Simulation summary

Q: What does PBEsol ΔSCF on r2SCAN+rVV10 geometries give for a C atom (in C8H21N2Si; bonded to H, N and C, and to 2 W of the surface) of reacted SiH2(NEt2)2 (split into C8H21N2Si (on W) and H (on W)) on clean W(110) (surface coverage 0.67 nm⁻²) (remark: not checked against measurements; other products may be lower)?
A: The core-level C 1s binding-energy shift (relative to C bonded to 2 H, N and C in gaseous SiH2(NEt2)2, after adding the adsorbate-free surface's work function) is -0.67 eV.

Q: What does PBEsol ΔSCF on r2SCAN+rVV10 geometries give for a C atom (bonded to H, 2 C and Ru; one of 4 alike) of intact adsorbed tricarbonyl(1,3-cyclohexadiene)ruthenium on clean (100)-oriented TiN surface (surface coverage 0.86 nm⁻²) (remark: not checked against measurements; the hole is probably overscreened in this small cell; a charge-transfer final state, so the main line may lie higher)?
A: The core-level C 1s binding-energy shift (relative to C bonded to H, 2 C and Ru in gaseous Ru(chd)(CO)3, a mean over 4 such atoms, after adding the adsorbate-free surface's work function) is -2.96 eV.

Q: What does r2SCAN ΔSCF on r2SCAN+rVV10 geometries give for a C atom (in C8H25N4Zr; bonded to 3 H and N; one of 8 alike) of reacted Zr(NMe2)4 (turned into C8H25N4Zr (with H from the slab, on O)) on α-quartz SiO2(0001) surface at a geminal hydroxyl coverage of 9.7 nm⁻² (surface coverage 0.70 nm⁻²) (remark: not checked against measurements; other products may be lower)?
A: The C 1s core-level shift (CLS) vs. gas-phase Zr(NMe2)4 C bonded to 3 H and N, mean of 8 alike atoms is -0.21 eV, the initial-state part of the C 1s shift (relative to C bonded to 3 H and N in gaseous Zr(NMe2)4, a mean over 8 such atoms) is 0.39 eV and the C 1s CLS, final-state part, vs. C bonded to 3 H and N in Zr(NMe2)4(g), 8-atom average of such atoms is -0.60 eV.

Q: What does HSE06 ΔSCF on r2SCAN+rVV10 geometries give for a C atom (in C3H9Si; bonded to 3 H and Si; C-Si 1.86 Å; one of 2 alike) of reacted SiMe3Cl (split into C3H9Si (on O) and Cl (on Zr)) on fluorine-terminated m-ZrO2(001) with a bridging F density of 7.5 nm⁻² (surface coverage 0.93 nm⁻²) (remark: not checked against measurements; other products may be lower)?
A: The C 1s core-level shift with respect to C bound to 3 H and Si in gaseous trimethylchlorosilane is -0.95 eV.

Task: estimate the r2SCAN ΔSCF on r2SCAN+rVV10 geometries result for a C atom (in C6H14N; bonded to 3 H and C; one of 4 alike) of the adsorbed product of the step SiH3(NiPr2) → SiH3* + NiPr2* on bare Al(111) (coverage 0.91 per nm²) (remark: not checked against measurements; the product may have lower forms).
Answer: vacuum-referenced C 1s binding-energy shift (work function of the adsorbate-free surface added) vs. gas-phase SiH3(NiPr2) (C bonded to 3 H and C) -1.63 eV, initial-state part of the C 1s XPS chemical shift relative to carbon with 3 H and one C as bonded neighbors in SiH3(NiPr2) vapor (work function of the surface before adsorption added) 0.07 eV and final-state contribution ΔE_final to the C 1s BE shift from C bonded to 3 H and C in gaseous SiH3(NiPr2) (vacuum-referenced by adding the adsorbate-free surface's work function) -1.70 eV

Q: What does HSE06 ΔSCF on r2SCAN+rVV10 geometries give for a C atom (in C4H12NSi; bonded to 3 H and N; one of 2 alike) of reacted SiMe2(NMe2)2 (split into C4H12NSi (on Al and O) and C2H6N (on Al)) on clean α-Al2O3(0001) (surface coverage 0.73 nm⁻²) (remark: not checked against measurements; other products may be lower)?
A: The C 1s CLS (ref.: C bonded to 3 H and 1 N in BDMADMS gas) is -0.11 eV.

Q: What does r2SCAN ΔSCF on r2SCAN+rVV10 geometries give for a C atom (bonded to H and 2 C, and to Si of the surface) of intact adsorbed Ru(EtCp)2 on bare NiSi(010), in the setting Pnma, whose b is the shortest axis (coverage 0.44 per nm²) (remark: not checked against measurements; the thin slab distorts; the surface is metastable, as it has a lower form; partly dissociated, with a bond stretched by over 18%)?
A: The E_B(C 1s) + Φ(adsorbate-free surface) − E_B(C 1s of C bonded to H, 2 C and Ru in gaseous Ru(EtCp)2, heavy neighbors at 1.43, 1.43 and 2.18 Å) is -0.86 eV, the initial-state part of the C 1s shift (relative to C bonded to H, 2 C and Ru in gaseous Ru(EtCp)2, 1.43, 1.43 and 2.18 Å from its heavy neighbours, after adding the adsorbate-free surface's work function) is 1.11 eV and the final-state (screening) part of the C 1s shift (relative to C bonded to H, 2 C and Ru in gaseous Ru(EtCp)2, 1.43, 1.43 and 2.18 Å from its heavy neighbours, after adding the adsorbate-free surface's work function) is -1.97 eV.

Task: estimate the PBEsol ΔSCF on r2SCAN+rVV10 geometries result for a C atom (in C2H6In; bonded to 3 H and In; one of 2 alike) of the adsorbed product of the step S-H* + InMe3 → S-InMe2* + CH4 on Ge(100)(2×1) with 0.5 ML SH and 0.5 ML H paired on each dimer, with SH confined to one side of the row (surface coverage 0.78 nm⁻²) (remark: not checked against measurements; the product may have lower forms).
Answer: C 1s core-level shift (CLS) referenced to C with 3 H and one In as bonded neighbors in the free TMIn molecule -0.84 eV

Task: estimate the HSE06 ΔSCF result for a C atom (bonded to 1 H at 1.09 Å and 3 Si at 1.87 to 1.88 Å; bonded to the added H; 3.4 Å into the 4H-SiC from the interface at the C face (000-1) of 4H-SiC) at interstitial H (charge +1; 2.3 Å into the 4H-SiC from the interface at the C face (000-1) of 4H-SiC) in a stack of N-incorporated SiO2 on the polar surfaces of 4H-SiC (remark: atoms' shifts narrowly missed their lab check; one small model of the interface).
Answer: defect-induced shift in the C 1s binding energy of the same atom 0.38 eV

Q: What does RPBE ΔSCF on r2SCAN+rVV10 geometries give for a C atom (in C10H24N3W; bonded to N and 3 C; one of 2 alike) of reacted W(NtBu)2(NMe2)2 (split into C10H24N3W (on Mo) and C2H6N (on Mo)) on clean Mo(110) (surface coverage 0.65 nm⁻²) (remark: not checked against measurements; other products may be lower)?
A: The core-level C 1s binding-energy shift (relative to C bonded to N and 3 C in gaseous W(NtBu)2(NMe2)2, after adding the adsorbate-free surface's work function) is -0.36 eV.

Task: estimate the PBEsol ΔSCF on r2SCAN+rVV10 geometries result for a C atom (in a molecule with no bond to the surface; bonded to 2 H, C and Ru; one of 2 alike) of intact adsorbed (2,4-dimethylpentadienyl)(ethylcyclopentadienyl)ruthenium on β-Si3N4 (0001) facet functionalized with NH2 at 6.0/nm² and NH at 6.0/nm² (surface coverage 0.67 nm⁻²) (remark: not checked against measurements).
Answer: core-level C 1s binding-energy shift (relative to C bonded to 2 H, C and Ru in gaseous Ru(EtCp)(dmpd)) -0.72 eV

Q: What does RPBE ΔSCF on r2SCAN+rVV10 geometries give for a C atom (in C2H6N; bonded to 3 H and N; C-N 1.45 Å) of the adsorbed product of the step Ta(NMe2)5 → Ta(NMe2)4* + NMe2* on clean Ru(0001) (surface coverage 0.99 nm⁻²) (remark: not checked against measurements; the product may have lower forms)?
A: The C 1s XPS chemical shift vs. C bonded to 3 H and N in gas-phase Ta[N(CH3)2]5 (adsorbate-free surface work function added) is -0.06 eV.

Q: What does HSE06 ΔSCF on r2SCAN+rVV10 geometries give for a C atom (bonded to 3 H and O) of intact adsorbed MeOH on clean (110)-oriented In0.5Ga0.5As surface (surface coverage 0.69 nm⁻²) (remark: not checked against measurements; the alloy is an ordered stand-in; less sure, as electrons probably drifted into a level that the hole pulls down)?
A: The shift in carbon 1s binding energy from that of C bonded to 3 H and O in methanol vapor is -0.83 eV.

Q: What does PBEsol ΔSCF on r2SCAN+rVV10 geometries give for a C atom (bonded to 3 H and Si; one of 5 alike) of intact adsorbed SiMe3(NHSiMe3) on fluorine-terminated m-HfO2(001) with a bridging F density of 7.6 nm⁻² (surface coverage 0.95 nm⁻²) (remark: not checked against measurements; one of several forms of this termination; the surface is metastable, as it has a lower form)?
A: The core-level C 1s binding-energy shift (relative to C bonded to 3 H and Si in gaseous SiMe3(NHSiMe3)) is 0.08 eV.

Q: What does PBEsol ΔSCF on r2SCAN+rVV10 geometries give for a C atom (in C8H24N4Ta; bonded to 3 H and N; one of 8 alike) of the adsorbed product of the step O-H* + Ta(NMe2)5 → O-Ta(NMe2)4* + HNMe2 on β-phase Ga2O3 (010) facet with a hydroxyl layer of 5.8 terminally bound and 5.8 bridge-bonded OH per nm² (surface coverage 0.73 nm⁻²) (remark: not checked against measurements; the product may have lower forms)?
A: The carbon 1s core-level binding-energy shift relative to C bonded to 3 H and N in gaseous Ta[N(CH3)2]5 is -0.52 eV.

Task: estimate the PBEsol ΔSCF on r2SCAN+rVV10 geometries result for a C atom (in CF2; bonded to 2 F, and to N and Si of the surface) of reacted CF2 (inserted into a surface Si-N bond) on a-Si2N2O with 1.7 NH2/nm², 3.4 OH/nm² and 3.4 NH/nm² (surface coverage 0.85 nm⁻²) (remark: not checked against measurements; one small patch, and a learned potential made the glass; the surface is metastable, as it has a lower form; other products may be lower).
Answer: carbon 1s core-electron binding energy shift (ΔCEBE) from C bonded to 2 F in gaseous CF2 -4.26 eV